Q: What does LDA on r2SCAN+rVV10 geometries give for an M-phase (P21/c) Hf0.5Zr0.5O2 (-111) film with 6 layers of metal ions and vacuum on both sides (Hf and Zr in alternate planes, bare, 1 Be on Hf sites and 1 O vacancy per 44 Å² cell, dopants in the outermost cation layer) (remark: not checked against measurements)?
A: The solution energy per Be, taking up wurtzite BeO and giving off monoclinic HfO2 is 1.148 eV per Be and the doping-induced shift of the dopant-side vacuum level relative to the far-side vacuum level is 0.24 eV.